Task: estimate the r2SCAN result for pyrite-type SiO2 (space group Pa-3).
Answer: density 4.55 g/cc, energy above the convex hull of competing phases 543 meV per atom and atomisation energy per atom 5.93 eV per atom
When SiO2 (phase not stated) is measured, the density is 2.65 g/cm³ (crystalline) and the cohesive energy is 6.24 eV per atom (atomization enthalpy at 298 K, from measured heats, thermochemical cycle).

Q: What does r2SCAN give for monoclinic TaTi₅C₃ (space group C2/m)?
A: The density is 6.34 g/cc, the energy above the convex hull of competing phases is 28 meV per atom, the atomisation energy per atom is 6.75 eV per atom and the total DOS at the Fermi energy is 0.53 per eV per atom.

Task: estimate the r²SCAN+rVV10 result for trigonal GaLiTe₂ (space group P3m1).
Answer: density 4.79 g/cc, energy above the convex hull of competing phases 129 meV per atom and atomisation energy per atom 3.00 eV per atom

Q: What does r²SCAN+rVV10 give for rhombohedral Al₂CdS₄ (space group R3m)?
A: The density is 3.59 g/cc and the atomisation energy per atom is 4.08 eV per atom.
In the lab, Al2CdS4 (thiogallate, I-4) shows a density of 3.06 g/cm³.

Task: estimate the HSEsol result for NaBiCu23As7S32 (space group P-42m).
Answer: density 4.61 g/cc and energy above the convex hull of competing phases 26 meV per atom

Task: estimate the r²SCAN+rVV10 result for Cu2S (space group P43212).
Answer: density 6.14 g/cc, energy above the convex hull of competing phases 25 meV per atom and atomisation energy per atom 3.97 eV per atom
In the lab, it shows a density of 5.93 g/cm³ (tetragonal, quenched high-pressure form, specific gravity). In the lab, Cu2S (phase not stated) shows a cohesive energy of 3.55 eV per atom (heats of formation).

Q: What does r2SCAN give for monoclinic ScMgLaSrLi₂N₄ (space group P2₁)?
A: The density is 4.21 g/cc, the energy above the convex hull of competing phases is 32 meV per atom and the atomisation energy per atom is 4.50 eV per atom.

Task: estimate the r2SCAN result for hexagonal W₇Si₁₄N₂₈F (space group P6̄).
Answer: density 6.45 g/cc, energy above the convex hull of competing phases 40 meV per atom, atomisation energy per atom 6.24 eV per atom and total DOS at the Fermi energy 0.05 per eV per atom

Q: What does r2SCAN give for trigonal BiRh₃Mn₂ (space group P3̄m1)?
A: The density is 11.08 g/cc, the energy above the convex hull of competing phases is 41 meV per atom, the atomisation energy per atom is 4.49 eV per atom and the total DOS at the Fermi energy is 0.29 per eV per atom.

Q: What does r²SCAN+rVV10 give for monoclinic BeAg₂SiSe₂S₂ (space group Pc)?
A: The density is 4.80 g/cc and the atomisation energy per atom is 3.88 eV per atom.

Q: What does HSE06 give for triclinic V₇TiAl₇BO₂₈ (space group P1)?
A: The density is 3.58 g/cc and the energy above the convex hull of competing phases is 85 meV per atom.

Q: What does r²SCAN+rVV10 give for tetragonal BaK₂SiTe₄ (space group I4̄2m)?
A: The density is 4.37 g/cc, the energy above the convex hull of competing phases is 23 meV per atom and the atomisation energy per atom is 3.46 eV per atom.

Q: What does r²SCAN+rVV10 give for WCoP (space group Pnma)?
A: The density is 12.77 g/cc, the energy above the convex hull of competing phases is -7 meV per atom, the atomisation energy per atom is 6.04 eV per atom and the total DOS at the Fermi energy is 0.38 per eV per atom.

Task: estimate the optB86b-vdW result for triclinic Mg₂Dy₁₅I₁₅Cl₃₂ (space group P1).
Answer: density 4.28 g/cc and energy above the convex hull of competing phases 65 meV per atom

Task: estimate the r2SCAN result for monoclinic Ga₁₆Y₇Sb (space group Cm).
Answer: density 6.12 g/cc, energy above the convex hull of competing phases 61 meV per atom, atomisation energy per atom 3.84 eV per atom and total DOS at the Fermi energy 0.42 per eV per atom

Q: What does r²SCAN+rVV10 give for monoclinic ScNa₃Br₆ (space group P2₁/c)?
A: The density is 3.63 g/cc, the energy above the convex hull of competing phases is 14 meV per atom and the atomisation energy per atom is 3.50 eV per atom.

Q: What does r2SCAN give for LiSrAs (space group Pnma)?
A: The density is 4.04 g/cc, the energy above the convex hull of competing phases is -62 meV per atom and the atomisation energy per atom is 3.29 eV per atom.

Q: What does r2SCAN give for NaLiZnTe2 (space group P3m1)?
A: The density is 4.43 g/cc, the energy above the convex hull of competing phases is 14 meV per atom and the atomisation energy per atom is 2.65 eV per atom.

Q: What does r²SCAN+rVV10 give for orthorhombic HfCs₄O₄ (space group Ibam)?
A: The density is 5.07 g/cc, the energy above the convex hull of competing phases is 85 meV per atom and the atomisation energy per atom is 4.56 eV per atom.

Q: What does r²SCAN+rVV10 give for monoclinic Ti₂ScNaSe₂S₄ (space group C2/m)?
A: The density is 3.31 g/cc, the energy above the convex hull of competing phases is 40 meV per atom and the atomisation energy per atom is 4.91 eV per atom.

Q: What does r2SCAN give for K3Ba70(BO3)24P23 (space group P-3m1)?
A: The density is 4.53 g/cc, the energy above the convex hull of competing phases is 19 meV per atom and the atomisation energy per atom is 5.46 eV per atom.

Task: estimate the r2SCAN result for cubic Th₂Bi₂O₇ (space group Fd3̄m).
Answer: density 9.53 g/cc, energy above the convex hull of competing phases 165 meV per atom and atomisation energy per atom 5.98 eV per atom

Task: estimate the r²SCAN+rVV10 result for hexagonal Zn₁₅Cd (space group P6̄m2).
Answer: density 7.75 g/cc, energy above the convex hull of competing phases 26 meV per atom, atomisation energy per atom 1.63 eV per atom and total DOS at the Fermi energy 0.19 per eV per atom

Task: estimate the r2SCAN result for hexagonal Zr₂HfC₂Te (space group P6₃/mmc).
Answer: density 8.78 g/cc, energy above the convex hull of competing phases 45 meV per atom, atomisation energy per atom 6.89 eV per atom and total DOS at the Fermi energy 0.17 per eV per atom